DFT results

| Formula | Symmetry | System | Functional | Volume [Å³/atom] |
|---|---|---|---|---|
| Ge4 Ta1 V1 | C2/m, monoclinic | at 10 GPa | r²SCAN+SOC | 14.5 |
| Be1 Ge2 Mg1 P4 | I-4, tetragonal | -1.2% biaxial strain in the (001) plane | LDA | 18.9 |
| Al7 Ba2 Cu1 | P-4m2, tetragonal | - | HSE03 | 23.0 |
| Cd1 Ga1 In1 Se2 Te2 | C2, monoclinic | at 1 GPa | MACE-MPA-0 (machine-learned potential) | 31.5 |